Calculated properties

With r²SCAN, we obtain for S on Si's site next to Sb on Si's site in diamond cubic Si (Fd-3m) (net spin 0 μB at charge +1 and 1 μB at charge 0) (remark: it has rearranged away from the named sites; depends on the cell's size; such energies were too low in their lab check) a vertical defect-to-conduction-band transition energy, initial charge 0 of 0.08 eV, a vertical PL energy, valence band hole captured by the defect at q = 0 of 0.69 eV and a vertical photoionization energy for hole emission from charge state +1 of 0.74 eV.